Calculated properties

ωB97M-V//ωB97X-D3(BJ) run on gaseous Mo(NtBu)H⁺, triplet, cation of: (tert-butylimido)hydridomolybdenum (remark: the singlet is spin-contaminated, so the true gap is probably about twice this) finished: ΔE_elec(singlet − triplet) = 0.35 eV
LDA on r2SCAN+rVV10 geometries run on (010) 180° DW in polar Pca21-phase Hf0.929La0.036Ta0.036O2, tetragonal distortion of opposite sign in the two domains, polar layers at the same height, Pbca locally, 1 random configuration, cell size 168 sites (remark: not checked against measurements) finished: domain wall energy = -59 mJ/m²